Calculated properties

1. the aqueous cleavage of the Zr-O bond of Zr(OH)3-OZr(OH)3 (a cluster model of ZrO2) by H2SO4, 3 further explicit waters, etchant at 1 mol/L, its parts already together, a path on which the metal first binds the new group: ωB97M-V/SMD//B3LYP-D4 (remark: this method missed its lab check; includes the metal's uptake of water; the metal may hold too few waters; forms with a further bridge, which can be much lower, were left out) INT3 ΔEel vs. isolated reactants (bond intact, new non-water group bound to the metal) -211.9 kJ/mol, electronic energy of the fourth transition state (Zr–O bond breaking) with respect to the isolated reactants -188.3 kJ/mol
2. the aqueous cleavage of the Si-N bond of Si(NH2)2F-N(SiH3)2 (a cluster model of silicon nitride) by HO2⁻ (keeping its O-O bond), 3 further explicit waters, etchant at 1 mol/L, associative path: ωB97M-V/SMD//B3LYP-D4 (remark: this method missed its lab check) IM3 adduct electronic energy (vs. free reactants) -124.2 kJ/mol, electronic energy of the 4th TS (H is transferred) minus the sum of the electronic energies of the isolated reactants -90.3 kJ/mol, ΔE(INT4, adduct) vs. separated reactants -96.7 kJ/mol, electronic energy of the fifth transition state relative to the separated reactants (Si-N breaks and H transfer) -40.3 kJ/mol, electronic energy of the product complex relative to the isolated reactants -101.5 kJ/mol
3. Zr-O bond breaking by H3PO4(aq) in ZrO2 modeled as a Zr(OH)3-OZr(OH)3 cluster, no extra explicit H2O, [etchant] = 1 M, pathway where the new group coordinates to the metal first: ωB97M-V/SMD//B3LYP-D4 (remark: this method missed its lab check; includes the metal's uptake of water; the metal may hold too few waters; forms with a further bridge, which can be much lower, were left out) INT3 ΔEel vs. isolated reactants (bond intact, new non-water group bound to the metal) -120.3 kJ/mol, electronic energy of the fourth transition state relative to the separated reactants (Zr-O forms) -109.0 kJ/mol, electronic energy of the fourth intermediate relative to the separated reactants (with the bond whole and a new group other than water on the metal) -149.1 kJ/mol, Eel(TS5, Zr–O cleavage) − Eel(separated reactants) -106.8 kJ/mol, electronic energy of the product complex relative to the isolated reactants -107.2 kJ/mol
4. HF2⁻-induced splitting of MoO2(OH)-OMoO2OH (MoO3 model cluster) at its Mo–O bond under aqueous conditions, 2 additional explicit H₂O, etchant at 1 mol L⁻¹, path starting with binding of the new group at the metal center: ωB97M-V/SMD//B3LYP-D4 (remark: this method missed its lab check; includes the metal's uptake of water; the metal may hold too few waters; forms with a further bridge, which can be much lower, were left out) INT3 ΔEel vs. isolated reactants (bond intact, new non-water group bound to the metal) -111.6 kJ/mol, electronic energy of the fourth transition state (Mo–O bond breaking) with respect to the isolated reactants -87.7 kJ/mol, electronic energy of the product complex relative to the isolated reactants -122.4 kJ/mol